Computed values

In$_{2}$NiSn (No. 156) was studied in DFT (PBE), where its density of states N(E) averaged over approximately E$_{F}$ ± 0.2 eV equals 0.532 states/eV per atom.
Pd$_{2}$PtNiGe$_{2}$ (No. 187) was studied in revPBE, where its density of states N(E) averaged over approximately E$_{F}$ ± 0.2 eV equals 0.507 states/eV per atom.
1T-TaSe$_{2}$ was studied in DFT (LDA), where its density of states N(E) averaged over approximately E$_{F}$ ± 0.2 eV equals 0.515 states/eV per atom and its average Fermi velocity equals 5.340 10⁵ m/s.
Within DFT (PBE), WMoN$_{2}$ (No. 164) (ε$_{biax}$ = -1% in the (0001) plane) is found to have a density of states N(E) averaged over approximately E$_{F}$ ± 0.2 eV of 0.449 states/eV per atom, an average Fermi velocity of 7.279 10⁵ m/s, an energy difference ΔE with respect to the unstrained lattice of 4.700 meV atom⁻¹ and a mean biaxial stress (tension positive) of -6.956 GPa.
Within DFT (r2SCAN), an ultrathin sheet of ZrSnTe$_{4}$ is found to have a density of states N(E) averaged over approximately E$_{F}$ ± 0.2 eV of 0.254 states/eV per atom.
CSi$_{7}$ (No. 156) (at p = 6 GPa) was studied in DFT (PBEsol), where its density of states N(E) averaged over approximately E$_{F}$ ± 0.2 eV equals 0.118 states/eV per atom.
Zr$_{2}$V$_{2}$GeSi (No. 99) was studied in DFT (r2SCAN), where its density of states N(E) averaged over approximately E$_{F}$ ± 0.2 eV equals 0.432 states/eV per atom.
HfW$_{4}$C$_{5}$ (No. 166) (same cell size and shape as HfTa$_{4}$C$_{5}$) was studied in DFT (PBEsol) (remark: doubtful), where its density of states N(E) averaged over approximately E$_{F}$ ± 0.2 eV equals 0.427 states/eV per atom.
Within DFT (r2SCAN), TaNb$_{2}$N$_{3}$ (No. 164) (at p = 10 GPa) is found to have a density of states N(E) averaged over approximately E$_{F}$ ± 0.2 eV of 0.418 states/eV per atom.
Within PW91, ZrNbF$_{6}$ (No. 225) (ε$_{biax}$ = +1% in the (111) plane) is found to have a density of states N(E) averaged over approximately E$_{F}$ ± 0.2 eV of 1.064 states/eV per atom, an energy difference ΔE with respect to the unstrained lattice of 0.210 meV atom⁻¹ and a mean biaxial stress (tension positive) of 0.192 GPa.
Zr3CN2 (P-3m1) (+1.5% biaxial strain in the (11-20) plane) was studied in DFT (r2SCAN), where its density of states N(E) averaged over approximately E$_{F}$ ± 0.2 eV equals 0.300 states/eV per atom.
Within DFT (LDA), CaCdSn$_{2}$ (No. 123) (ε$_{biax}$ = +2.4% in the (001) plane) is found to have a density of states N(E) averaged over approximately E$_{F}$ ± 0.2 eV of 0.426 states/eV per atom.
NbP$_{2}$ (No. 139) (same cell size and shape as NbAs$_{2}$) was studied in DFT (PBE), where its density of states N(E) averaged over approximately E$_{F}$ ± 0.2 eV equals 0.499 states/eV per atom and its average Fermi velocity equals 7.616 10⁵ m/s.
Experiment gives VPt3 (phase not stated) an ordered moment of 1 μB (for V, 1.7 K, atomically ordered). Within DFT (r2SCAN), L12 VPt$_{3}$ is found to have a density of states N(E) averaged over approximately E$_{F}$ ± 0.2 eV of 0.923 states/eV per atom, a spin polarisation in the vicinity of the Fermi level of 58.56 % and a maximum local spin moment of 1.717 μB.
Ba3Al2Sn2 (Immm) (+1.6% biaxial strain in the (001) plane) was studied in DFT (r2SCAN), where its density of states N(E) averaged over approximately E$_{F}$ ± 0.2 eV equals 0.319 states/eV per atom, its energy difference ΔE with respect to the unstrained lattice equals 3.756 meV atom⁻¹ and its mean biaxial stress (tension positive) equals 1.112 GPa.
HfMoC (No. 156) was studied in DFT (LDA), where its density of states N(E) averaged over approximately E$_{F}$ ± 0.2 eV equals 0.683 states/eV per atom and its average Fermi velocity equals 2.212 10⁵ m/s.
SnGe (No. 44) (+1% biaxial strain in (001), no Poisson relaxation) was studied in vdW-DF-C09, where its density of states N(E) averaged over approximately E$_{F}$ ± 0.2 eV equals 0.065 states/eV per atom.
When Mn4N (Pm-3m) is measured, the ordered moment is 3.9 μB (for Mn, corner site, neutron diffraction). Mn$_{4}$N (No. 221) was studied in PBE+D2 (remark: doubtful), where its density of states N(E) averaged over approximately E$_{F}$ ± 0.2 eV equals 0.986 states/eV per atom, its spin polarisation in the vicinity of the Fermi level equals 58.03 % and its maximum local spin moment equals 2.660 μB.
Within SCAN, Ti$_{2}$MnOs (No. 225) (at p = 6 GPa) is found to have a density of states N(E) averaged over approximately E$_{F}$ ± 0.2 eV of 0.508 states/eV per atom, an average Fermi velocity of 5.238 10⁵ m/s, a spin polarisation in the vicinity of the Fermi level of -51.24 % and a maximum local spin moment of 0.896 μB.
Within DFT (PBEsol), Hg$_{3}$Bi$_{2}$ (No. 224) (remark: doubtful) is found to have a density of states N(E) averaged over approximately E$_{F}$ ± 0.2 eV of 0.573 states/eV per atom.
Within DFT (PBE), Cu3Au-type Pt$_{3}$Mn is found to have a density of states N(E) averaged over approximately E$_{F}$ ± 0.2 eV of 0.811 states/eV per atom, an average Fermi velocity of 3.894 10⁵ m/s, a spin polarisation in the vicinity of the Fermi level of 21.62 %, a G$_{H}$ of 92.00 GPa, a Hill-averaged Young's modulus of 241.8 GPa and an elastic tensor component C$_{11}$ of 304.8 GPa.
Within DFT (LDA), FeCoNi (No. 44) is found to have a density of states N(E) averaged over approximately E$_{F}$ ± 0.2 eV of 1.095 states/eV per atom, an average Fermi velocity of 2.568 10⁵ m/s, a spin polarisation in the vicinity of the Fermi level of -72.22 % and a maximum local spin moment of 2.653 μB.
Within DFT (r2SCAN), Rh3Al4 (Cm) is found to have a density of states N(E) averaged over approximately E$_{F}$ ± 0.2 eV of 0.349 states/eV per atom.
Measurements on Fe3Sn2 (R-3m) find an ordered moment of 2.02 μB (rhombohedral, for Fe, 4.2 K). Within DFT (PBEsol), Fe$_{3}$Sn$_{2}$ (No. 166) is found to have a density of states N(E) averaged over approximately E$_{F}$ ± 0.2 eV of 0.559 states/eV per atom, a spin polarisation in the vicinity of the Fermi level of 9.56 % and a maximum local spin moment of 2.056 μB.
BaSrHgAs$_{2}$ (No. 156) (ε_[1$\bar{1}$00] = +4.5%, uniaxial) was studied in DFT (r2SCAN) (remark: doubtful), where its density of states N(E) averaged over approximately E$_{F}$ ± 0.2 eV equals 0.094 states/eV per atom.
TlSbGe$_{2}$N$_{4}$ (No. 82) (same cell size and shape as TlYGe$_{2}$N$_{4}$) was studied in vdW-DF2, where its density of states N(E) averaged over approximately E$_{F}$ ± 0.2 eV equals 0.498 states/eV per atom.
Within DFT (PBEsol), Zr$_{2}$NS (No. 123) is found to have a density of states N(E) averaged over approximately E$_{F}$ ± 0.2 eV of 0.543 states/eV per atom and an average Fermi velocity of 7.851 10⁵ m/s.
Ti$_{3}$Fe$_{5}$ (No. 229) (ε$_{biax}$ = -1% in the (001) plane) was studied in DFT (PBEsol), where its density of states N(E) averaged over approximately E$_{F}$ ± 0.2 eV equals 0.659 states/eV per atom, its spin polarisation in the vicinity of the Fermi level equals 41.29 %, its maximum local spin moment equals 2.370 μB and its mean biaxial stress (tension positive) equals -3.922 GPa.
CoAgCu$_{4}$ (No. 8) was studied in DFT (PBEsol), where its density of states N(E) averaged over approximately E$_{F}$ ± 0.2 eV equals 0.891 states/eV per atom, its spin polarisation in the vicinity of the Fermi level equals -65.61 % and its maximum local spin moment equals 1.463 μB.
PdNi$_{3}$In$_{2}$ (No. 187) was studied in DFT (PBE), where its density of states N(E) averaged over approximately E$_{F}$ ± 0.2 eV equals 0.848 states/eV per atom.
InGaNAs (R3m) was studied in DFT (PBE) (remark: doubtful: the k-mesh, or the interpolation on it, may be too coarse), where its density of states N(E) averaged over approximately E$_{F}$ ± 0.2 eV equals 0.109 states/eV per atom.
PtPdSi$_{2}$ (No. 11) (ε_[001] = +2.4%, uniaxial) was studied in DFT (PBEsol), where its density of states N(E) averaged over approximately E$_{F}$ ± 0.2 eV equals 0.279 states/eV per atom, its energy difference ΔE with respect to the unstrained lattice equals 4.245 meV atom⁻¹ and its axial stress under uniaxial loading (tensile positive) equals 3.688 GPa.